Within PBE, orthorhombic AuCuO (No. 67) is found to have a density of 9.768 g/cm³, a mean distance to the nearest neighbour of 1.937 Å, a lattice constant a of 6.263 Å, a lattice constant b of 6.844 Å, a lattice constant c of 4.387 Å and a mean distance from the Au site to its 2 nearest neighbours of 2.075 Å.
trigonal GeSi2C3 (No. 156) was studied in PBE, where its density equals 4.096 g/cm³, its mean distance to the nearest neighbour equals 1.911 Å, its lattice constant a equals 3.156 Å, its lattice constant c equals 15.49 Å and its mean distance from the Ge site to its 4 nearest neighbours equals 1.970 Å.
As measured, Li3NbS4 (rock salt) has a density of 2.92 g/cm³ (powder, mechanochemically prepared, may contain amorphous phase, gas pycnometry). Li3NbS4 (P-43m) was studied in PBE, where its density equals 1.763 g/cm³, its mean distance to the nearest neighbour equals 2.379 Å, its lattice constant a equals 6.109 Å and its mean distance from the Li site to its 4 nearest neighbours equals 2.546 Å.
Within r2SCAN, cubic Rh2Bi (No. 225) is found to have a density of 11.76 g/cm³, a mean distance to the nearest neighbour of 2.669 Å, a lattice constant a of 6.165 Å and a mean distance from the Bi site to its 8 nearest neighbours of 2.669 Å.
tetragonal CsHf2P2 (No. 139) was studied in PBE, where its density equals 6.088 g/cm³, its mean distance to the nearest neighbour equals 2.867 Å, its lattice constant a equals 4.447 Å, its lattice constant c equals 15.22 Å and its mean distance from the Hf site to its 4 nearest neighbours equals 2.580 Å.
Within PBEsol, Bi2CrNiO6 (P4mm) is found to have a density of 8.654 g/cm³, a mean distance to the nearest neighbour of 1.975 Å, a lattice constant a of 3.734 Å, a lattice constant c of 8.595 Å and a mean distance from the Ni site to its 6 nearest neighbours of 2.043 Å.
Within PBEsol, tetragonal Ba2PbNb3O9 (No. 123) is found to have a density of 7.471 g/cm³, a mean distance to the nearest neighbour of 2.196 Å, a lattice constant a of 4.056 Å, a lattice constant c of 12.22 Å and a mean distance from the Nb site to its 6 nearest neighbours of 2.031 Å.
rhombohedral ordered Mg0.2Hg0.8O (No. 160) was studied in PBE, where its density equals 8.860 g/cm³, its mean distance to the nearest neighbour equals 2.151 Å, its lattice constant a equals 3.554 Å, its lattice constant c equals 46.59 Å and its mean distance from the Hg site to its 4 nearest neighbours equals 2.282 Å.
tetragonal ScRe5Sn2C2 (No. 139) was studied in PBE, where its density equals 13.83 g/cm³, its mean distance to the nearest neighbour equals 2.264 Å, its lattice constant a equals 5.868 Å, its lattice constant c equals 8.629 Å and its mean distance from the Re site to its 2 nearest neighbours equals 2.077 Å.
rhombohedral FeNi3Si4 (No. 146) was studied in PBEsol, where its density equals 6.545 g/cm³, its mean distance to the nearest neighbour equals 2.322 Å, its lattice constant a equals 6.276 Å, its lattice constant c equals 7.683 Å and its mean distance from the Ni site to its 13 nearest neighbours equals 2.540 Å.
orthorhombic InLi3Se2 (No. 67) (at 1 GPa) was studied in PBEsol, where its density equals 3.442 g/cm³, its mean distance to the nearest neighbour equals 2.561 Å, its shortest distance from Li to its first shell of neighbours equals 2.555 Å, its longest distance from Li to its first shell of neighbours equals 2.698 Å and its change in volume equals -19.72 %.
tetragonal ordered K0.5Rb0.5H (No. 123) was studied in PBEsol, where its density equals 2.620 g/cm³, its mean distance to the nearest neighbour equals 2.949 Å, its lattice constant a equals 3.422 Å, its lattice constant c equals 6.852 Å and its mean distance from the K site to its 8 nearest neighbours equals 2.933 Å.
In the lab, CTa2 (P-3m1) shows a density of 15.1 g/cm³ (298 K) and a = 3.104, c = 4.939 Å (anti-CdI2 type, neutron powder diffraction). Within PBEsol, α-CTa2 (No. 164) is found to have a density of 15.19 g/cm³, a mean distance to the nearest neighbour of 2.180 Å, a lattice constant a of 3.097 Å, a lattice constant c of 4.923 Å and a mean distance from the Ta site to its 3 nearest neighbours of 2.180 Å.
Within r2SCAN, orthorhombic Mg6AuSb (No. 38) is found to have a density of 4.415 g/cm³, a mean distance to the nearest neighbour of 2.859 Å, a lattice constant a of 4.982 Å, a lattice constant b of 6.118 Å, a lattice constant c of 11.46 Å and a mean distance from the Au site to its 8 nearest neighbours of 2.892 Å.
Measurements on unstrained SrTiO3 (Pm-3m) find a density of 5.13 g/cm³ (specific gravity). Within PBEsol, cubic SrTiO3 (Pm-3m) (+0.75% biaxial strain in the (001) plane) is found to have a density of 5.098 g/cm³, a mean distance to the nearest neighbour of 2.113 Å, a shortest distance from Ti to its first shell of neighbours of 1.939 Å, a longest distance from Ti to its first shell of neighbours of 1.963 Å and a strain normal to the (001) plane of -0.433 %.
Within PBE, C2Si3 (R3m) is found to have a density of 3.043 g/cm³, a mean distance to the nearest neighbour of 1.966 Å, a lattice constant a of 2.893 Å, a lattice constant c of 48.89 Å and a mean distance from the C site to its 4 nearest neighbours of 1.767 Å.